Calculated properties

Q: What does DFT-r2SCAN give for an In atom (with a share of the trapped electrons; neighbours O at 2.10, 2.22, 2.24, 2.37 and 2.45 Å; nearest metal In at 2.82 Å; 2.13 Å from the defect) at an O vacancy holding one H (charge -1; as H on metal; the missing O was bonded to 2 In and 2 Zn; nearest metals In at 1.7 Å, In at 2.1 Å, Zn at 2.3 Å, Zn at 2.3 Å and In at 3.2 Å) in amorphous In-Ga-Zn oxide (In:Ga:Zn = 4:2:3) (remark: not checked against measurements; a learned potential made the glass; metals trap two of the electrons, and in HSE06 such forms are almost never as stable as charge +1; without the cell's charged background, about 0.2 eV higher per unit of positive charge; with the core hole its sign may differ)?
A: The initial-state In 1s binding-energy shift (relative to its element's mean in the defect-free film) is 0.27 eV and the initial-state In 1s binding-energy shift (relative to the same atom without the defect) is 0.13 eV.